First-principles data

With B2GP-PLYP-D3(BJ)//ωB97X-D3(BJ), we obtain for the gas-phase ion-pair formation e⁻ + Si(iBu)Cl2 → Si(iBu)Cl⁺ + Cl⁻ + e⁻ (remark: not checked against measurements) a thermochemical threshold energy at 0 K of 7.93 eV.
Calculations on the gas-phase reaction CH3CH(CH3)NH2 → CH3CHNH2 + CH3 with a collision-limit estimate on ωB97M(2)//PBE0-D3(BJ) with Lindemann falloff (remark: not checked against measurements) yield a log10 of an upper bound on the rate constant in s⁻¹ (300 °C, in 100 Pa of N2) of -12.5.
With PBEsol, we obtain for a single adatom of Cu on the Ru(0001) substrate capped with one pseudomorphic Co layer (remark: the added element's arrangement is assumed) a distance to the nearest Co atom (at the easiest hop's saddle) of 2.29 Å, a height above the clean surface's outermost atom (at the easiest hop's saddle) of 1.73 Å, a Bader charge (at the easiest hop's saddle) of -0.07 e and a magnitude of its Hirshfeld spin moment (at the easiest hop's saddle) of 0.06 μB.
With r2SCAN+rVV10, we obtain for the reaction MoCl5 → MoCl4* + Cl* at a full inhibitor layer of HCOOH (bound by HCOOH + OH* → CHO2* + H2O; 4.5 per nm²), less one molecule per cell, on amorphous Al2O3 surface bearing 7.2 OH groups per nm² (lateral cell area: 1.11 nm²) (remark: not checked against measurements; from a constrained structure, not a true saddle; one patch of a glass that a learned potential made; the slab has a lower form) a transition-state energy (relative to the separated reactants) of 0.38 eV, an activation barrier (from the adsorbed state) of 1.89 eV and a shift of the transition-state energy by the inhibitor (inhibited less uninhibited surface, each at its best site) of 2.14 eV.
With DD-RSH-CAM, we obtain for K on the Si site (KSi) in zinc blende carborundum a highest stable charge of 1 e and a lowest stable charge of -1 e.
With r2SCAN+rVV10, we obtain for the polar Pca2₁ phase of HfO2 with 6.25 cat.% Si (film orientation (001), -1% biaxial strain, Hf30Si2O64 simulation cell, one quasi-random structure) (remark: not checked against measurements) a lattice constant a of 5.217 Å, a lattice constant b of 4.938 Å and a lattice constant c of 5.046 Å.
Calculations on the reaction Si-CH3 + HCl → Si-Cl + CH4 of one molecule with one Si-CH3 bond in amorphous SiC:H with a hydrogen content of 42 at.% (simulation cell Si40C44H60) (min. found across such bonds) with rev-vdW-DF2 on r2SCAN+rVV10 geometries (remark: barely checked against measurements; the glass is a bond-switching model; probably about 0.2 eV too low, to judge by coupled cluster on molecules) yield a transition-state energy (relative to the free gas and the empty glass) of 0.86 eV.
Calculations on the reaction Zr* + 4 F* → ZrF4(g) at the added Zr atom (originally bonded to 6 F) on β-ZrF4(100) carrying one extra ZrF4 formula unit (lateral cell area of 1.54 nm²) with HSE06-D3(BJ)//r2SCAN+rVV10 (remark: not checked against measurements) yield a desorption energy of the etch product of 1.63 eV.
With ωB97M-V//ωB97X-D3(BJ), we obtain for gaseous HfCl2Br⁻ (singlet, anion of: bromodichlorohafnium) an electronic energy of the triplet relative to the singlet of 0.48 eV.
Calculations on an O atom (bonded to 1 In, 1 Ga and 1 Zn; 2.71 Å from the defect) at an O vacancy holding one H (charge +1; as H on metal; the missing O was bonded to 1 In, 1 Ga and 2 Zn; nearest metals Ga at 1.9 Å, Zn at 2.0 Å, In at 2.3 Å, Zn at 2.6 Å and Ga at 3.5 Å) in low-density amorphous InGaZnO4 (5.53 g/cm³) with LAK on r2SCAN geometries (remark: such values missed their lab check; a learned potential made the glass) yield a quadrupole coupling C_Q of ¹⁷O of 5.34 MHz.
Calculations on a Hf atom (bonded to 4 O, and to O of the surface) of intact adsorbed Hf(OEt)4 on α-cristobalite SiO2(101) with 4.9 single silanols per nm² (coverage 0.61 per nm²) with r2SCAN on r2SCAN+rVV10 geometries (remark: at best metastable, as a reacted form is lower) yield a Bader charge of Hf (ground state) of 2.57 e, a Bader charge of Hf (with the core hole, counting its charge) of 2.71 e and an adsorbate's gain of Bader electrons with the core hole (which overstates the charge transfer) of 0.11.
With RPBE//rev-vdW-DF2, we obtain for BH2F on the (321) surface of molybdenum (remark: the same calculation in rev-vdW-DF2 missed its lab check on binding energies) a harmonic free energy of adsorption at 10 Pa (200 °C) of -0.19 eV, a harmonic free energy of adsorption at 10 Pa (300 °C) of 0.06 eV and a harmonic free energy of adsorption at 10 Pa (400 °C) of 0.30 eV.
With RPBE on rescaled rev-vdW-DF2 geometries, we obtain for one W atom filling a single Ru vacancy 1.3 Å beneath the Al-terminated (100) facet of RuAl (remark: the same calculation in rev-vdW-DF2 missed its lab check on pure metals) a substitution energy (W taken from solid W, Ru returned to solid Ru) of 2.16 eV and a segregation energy (from the like site 4.3 Å deep, negative if this site is favored) of 0.90 eV.
Calculations on CH3CH2I adsorbed on Ir(111) with r2SCAN+rVV10//rev-vdW-DF2 (remark: the same calculation in rev-vdW-DF2 missed its lab check on binding energies) yield a harmonic free energy of adsorption at 10 Pa (200 °C) of -0.19 eV, a harmonic free energy of adsorption at 10 Pa (300 °C) of 0.05 eV and a harmonic free energy of adsorption at 10 Pa (400 °C) of 0.29 eV.
With transition-state theory on rev-vdW-DF2//r2SCAN+rVV10 (no better than guessing on published processes), we obtain for the initial uptake of bis(ethylcyclopentadienyl)ruthenium after the inhibitor diethyl disulfide (100 Pa; a full layer wherever it stays) on bare Ru(0001) vs. methylated a-SiO2 as a SiOCH model (2.8 nm⁻² Si-CH3, 1.4 nm⁻² OH) (precursor pressure at the surface 10 Pa) (remark: this method missed its lab check on sticking probabilities; first steps on ideal surfaces, not a film's selectivity; one patch of a glass that a learned potential made; the slab may have a lower form; this approach missed its lab check on selectivity; uptake on Ru(0001) is rough; uptake on SiOCH may be too high) a log10 of the uptake rate on Ru(0001) over that on SiOCH (250 °C) of 10.1 and a log10 of the uptake rate on Ru(0001) over that on SiOCH (350 °C) of 7.7.
With scalar-relativistic r2SCAN, we obtain for the isolated neutral Sn–I diatomic system (lowest-energy electronic solution found, vs. two non-interacting atoms) (remark: not checked against measurements) an interaction energy (0.8 Å apart) of 760.5 eV, an interaction energy (0.9 Å apart) of 485.0 eV, an interaction energy (1 Å apart) of 308.6 eV, an interaction energy (1.1 Å apart) of 198.8 eV, an interaction energy (1.2 Å apart) of 130.6 eV and an interaction energy (1.3 Å apart) of 87.31 eV.